DFT results

rhombohedral graphite (C) (R-3m, rhombohedral), sheared by +1.12% between the [1-100] and [11-20] axes | LDA | energy relative to the unstrained cell 1.497 meV/atom | shear stress 4.975 GPa
InCu4La (F-43m, cubic), +2% (001) biaxial strain | r2SCAN+D3(BJ) | energy relative to the unstrained cell 5.329 meV/atom | mean in-plane stress, positive in tension 2.452 GPa
YSeO3F (P2_1/m, monoclinic), +1.5% uniaxial deformation along [100] | r2SCAN+D3(BJ)-ATM | energy relative to the unstrained cell 1.715 meV/atom | uniaxial stress, positive in tension 2.207 GPa
Pt2FeMg (P4/mmm, tetragonal), -0.5% (001) biaxial strain | SevenNet-l3i5 (machine-learned potential) (remark: doubtful: it relaxed to a cell whose proportions differ from the given one's by over 8%) | energy relative to the unstrained cell 0.657 meV/atom | mean in-plane stress, positive in tension -1.531 GPa
MgAs2O6 (P-31m, trigonal), -2.4% uniaxial deformation along [11-20] | PBEsol | energy relative to the unstrained cell 5.434 meV/atom | uniaxial stress, positive in tension -7.190 GPa
Li2GeMoN4 (I-4, tetragonal), (001) in-plane biaxial strain of +2%, no out-of-plane cell relaxation | PBEsol | energy relative to the unstrained cell 4.830 meV/atom | mean in-plane stress, positive in tension 3.139 GPa
B1 CdO, (001) in-plane biaxial strain of +1.6%, no out-of-plane cell relaxation | LAK | energy relative to the unstrained cell 5.670 meV/atom | mean in-plane stress, positive in tension 4.375 GPa
Pb5Sn3Rh4 (P-43m, cubic), +2.4% strain along [110], no Poisson relaxation | PBEsol | energy relative to the unstrained cell 4.677 meV/atom | uniaxial stress, positive in tension 2.727 GPa
Mg2CaN2 (P-3m1, trigonal), -2.25% uniaxial deformation along [0001] | BLYP | energy relative to the unstrained cell 3.413 meV/atom | uniaxial stress, positive in tension -3.500 GPa
SnGeO4 (Pmmm, orthorhombic), +4.5% uniaxial deformation along [100] | r2SCAN | energy relative to the unstrained cell 21.62 meV/atom | uniaxial stress, positive in tension 13.87 GPa
BeCdGeS3O (P1), +2% biaxial strain in the (010) plane | MACE-MPA-0 (machine-learned potential) | energy relative to the unstrained cell 4.669 meV/atom | mean in-plane stress, positive in tension 1.913 GPa
Al5P4Sb (I-4, tetragonal), -4.5% (001) biaxial strain | PET-OMAD-S (machine-learned potential) | energy relative to the unstrained cell 32.36 meV/atom | mean in-plane stress, positive in tension -5.503 GPa